DFT results

Formula & Symmetry & System & Theory & Remark & Result \\
\hline
AlN (aluminum nitride) & - & hydrogen-oxygen pair ($\mathrm{H_{i}}$–$\mathrm{O_{N}}$), in its lowest form at each charge & r2SCAN meta-GGA & the pair may not be bound; not checked against measurements & Ω$_{rel}$ for q = +2 with E$_{F}$ at the valence-band maximum 5.4 Å³; ΔV$_{rel}$ (q = +2, E$_{F}$ = E$_{C}$) 18.9 Å³; change in formation energy per unit tensile biaxial strain in the (001) plane for charge state +2 with the Fermi level at the valence band maximum 88 meV/%; lowest slope of formation energy vs. tensile strain among defect orientations, uniaxial stress along [100], charge +2, Fermi level at the valence band maximum 25 meV/%; max ∂E$_{form}$/∂ε for [100] uniaxial stress, tension positive, maximum taken over orientations, charge state q = +2, ε$_{F}$ = VBM 35 meV/% \\
diamond cubic Si & Fd-3m & interstitial C next to interstitial F, in its lowest form at each charge & r2SCAN meta-GGA & - & Ω$_{rel}$ for q = -1 with E$_{F}$ at the valence-band maximum 14.1 Å³; ΔV$_{rel}$ (q = -1, E$_{F}$ = E$_{C}$) 16.9 Å³; biaxial strain coefficient of the defect formation energy ((001) plane, tensile positive), lowest value over all orientations, charge state -1, Fermi energy at the valence-band edge -195 meV/%; biaxial strain coefficient of the defect formation energy ((001) plane, tensile positive), highest value over all orientations, charge state -1, Fermi energy at the valence-band edge 68 meV/%; lowest slope of formation energy vs. tensile strain among defect orientations, uniaxial stress along [110], charge -1, Fermi level at the valence band maximum -119 meV/%; max ∂E$_{form}$/∂ε for [110] uniaxial stress, tension positive, maximum taken over orientations, charge state q = -1, ε$_{F}$ = VBM 69 meV/% \\